Simulation summary

| Formula | Case | Functional | Remark | Bader charge of the reacting Al atom at the transition state [e] | Bader charge of the reacting F atom at the transition state [e] | Bader charge of the reacting Si atom at the transition state [e] | Bader charge of the reacting Cl atom at the transition state [e] |
|---|---|---|---|---|---|---|---|
| fluorinated α-Al2O3(0001), with 10.2 F per nm² | ligand transfer F* + SiCl4 → Cl* + SiFCl3, which hands Cl to a top Al atom (originally bonded to 2 O and 2 F), 1.37 nm² cell | r²SCAN+rVV10 | the starting site has a lower form | 2.59 | -0.91 | 3.02 | -0.75 |